Cu₂InPt₃ (Cmmm, orthorhombic) by r2SCAN => mean interband ε2 from 800 to 2500 nm 21
C₁₀H₁₀Cu₃N₄O₁₂ (P2₁/c, monoclinic) by r²SCAN+rVV10 => elastic constant (C11) 145 GPa, elastic constant (C12) 54.1 GPa, elastic constant (C13) 16.0 GPa, elastic constant (C22) 108 GPa, elastic constant (C23) 27.4 GPa, elastic constant (C33) 23.5 GPa
Tl2SrZrSe4 (P2/m) by r²SCAN+rVV10 => mean Bader basin volume (Tl) 30.7 Å³, mean Bader basin volume (Sr) 18.6 Å³, mean Bader basin volume (Zr) 14.3 Å³, mean Bader basin volume (Se) 33.7 Å³
Pd₄Th₃ (R3̄, rhombohedral) by r2SCAN => interband ε2 (3 eV) 11, interband ε2 (5 eV) 11
CuF₆NaZn (P3̄1c, trigonal) by r2SCAN => electrons per atom (filled shells, Cu 3d) 8.7, band centre from the valence band top (filled shells, Cu 3d) -3.37 eV, electrons per atom (filled shells, Zn 3d) 10, band centre from the valence band top (filled shells, Zn 3d) -2.59 eV, electrons per atom (filled shells, F 2p) 5.7, band centre from the valence band top (filled shells, F 2p) -2.30 eV
AgBa₃Ga₄ (Pmmn, orthorhombic) by r2SCAN => electrons per atom (filled shells, Ba 5p) 6.0, band centre from the Fermi level (filled shells, Ba 5p) -14.08 eV, electrons per atom (filled shells, Ag 4d) 9.8, band centre from the Fermi level (filled shells, Ag 4d) -5.14 eV, electrons per atom (filled shells, Ga 4s) 1.4, band centre from the Fermi level (filled shells, Ga 4s) -5.48 eV
BaMnSb2 (I4/mmm) by r²SCAN+rVV10 => nearest neighbours (Mn–Sb) 2.76 Å, nearest neighbours (Sb–Sb) 3.15 Å, nearest neighbours (Ba–Sb) 3.56 Å
Ca₂Sb₂Zn (P2₁/c, monoclinic) by r²SCAN+rVV10 => distance to the next valence band 0.00 eV
Na2CaGeCl6 (R3) by r²SCAN+rVV10 => distance to the next valence band 1.19 eV
H₄PtTl (C2/c, monoclinic) by r2SCAN => resistivity times mean free path along worst axis 437 ×10⁻¹⁶ Ω m²
AlFe₄Pt₅ (P4/mmm, tetragonal) by r2SCAN => resistivity times mean free path along worst axis 14.8 ×10⁻¹⁶ Ω m², spin polarisation of current 45 %
Rh3Ga16 (Ccce) by r2SCAN => states at the Fermi level per eV per atom of its element (Rh 4d) 0.18, states at the Fermi level per eV per atom of its element (Ga 4s) 0.064, states at the Fermi level per eV per atom of its element (Ga 4p) 0.14
Au₂Bi₂K₃Rb (Pm, monoclinic) by r²SCAN+rVV10 => electron density of states mass 0.41 m_e, effective density of conduction states at 300 K 6.7e+18 per cm³, distance to the next conduction band 0.25 eV, hole mass 1.8 m_e, hole density of states mass 2.0 m_e, effective density of valence states at 300 K 7.3e+19 per cm³
C₁₀H₈O₅ (P1̄, triclinic) by r²SCAN+rVV10 => distance to the next valence band 0.02 eV
AlTiTaO6 (P-31c) by r2SCAN => calculated band gap 2.86 eV
Cr₂GeS₄ (Fd3̄m, cubic) by r2SCAN => mean Bader basin volume (Cr) 10.1 Å³, mean Bader basin volume (Ge) 19.4 Å³, mean Bader basin volume (S) 24.1 Å³
AgCd2GaSe4 (I-42m) by r²SCAN+rVV10 => field gradient Vzz (Ag) 5.50 ×10²¹ V/m², field gradient's asymmetry (Ag) 0.00, field gradient Vzz (Cd) -0.186 ×10²¹ V/m², field gradient's asymmetry (Cd) 0.00, field gradient Vzz (Ga) 0.187 ×10²¹ V/m², field gradient's asymmetry (Ga) 0.00
AcAs₂Cs₃O₆ (P3̄m1, trigonal) by r2SCAN => field gradient Vzz (Ac) 8.16 ×10²¹ V/m², field gradient's asymmetry (Ac) 0.00, field gradient Vzz (As) -23.2 ×10²¹ V/m², field gradient's asymmetry (As) 0.00, quadrupole coupling size (As) 174 MHz, highest NQR line (As) 87.1 MHz
C₁₄H₂₆CdN₂O₁₄S₂ (P1̄, triclinic) by r²SCAN+rVV10 shifted to the HSE06 gap => onset of direct absorption at 1 per μm 3.61 eV, calculated onset above band gap 0.22 eV, onset of direct absorption at 10 per μm 3.61 eV, direct absorption at 589 nm 0.00 per μm, efficiency of an ideal solar cell 0.5 μm thick by direct absorption 0.8 %
C₃₈H₃₀CuN₄O₄ (P1̄, triclinic) by r²SCAN+rVV10 => site moments (Cu) 0.62 μB
LiCa2PuS4 (P2/m) by r²SCAN shifted to the HSE06 gap => calculated onset above band gap 0.10 eV, onset of direct absorption at 10 per μm 3.41 eV, direct absorption at 589 nm 3.7 per μm, efficiency of an ideal solar cell 0.5 μm thick by direct absorption 25.8 %
Y2PdCuAl4 (Amm2) by r2SCAN => electrons per atom (filled shells, Al 3p) 2.3, band centre from the Fermi level (filled shells, Al 3p) -2.92 eV
Mo₂P₇Sr₅ (P1̄, triclinic) by r²SCAN+rVV10 shifted to the HSE06 gap => refractive index at 589 nm (at 29° from c) 3.21, refractive index at 589 nm (at 21° from b) 3.31, refractive index at 589 nm (at 22° from a) 3.65
CdF₈Na₂Rh (Cmmm, orthorhombic) by HSE06 => calculated band gap 2.28 eV